| Formula | Symmetry | System | Theory | Electronic density of states near the Fermi level (within about 0.4 eV) [states/eV per atom] |
|---|---|---|---|---|
| MgZr2N3 | Pnma | substitutional Cd impurity at the Mg site, 1 out of 8 | r2SCAN+SOC | 0.164 |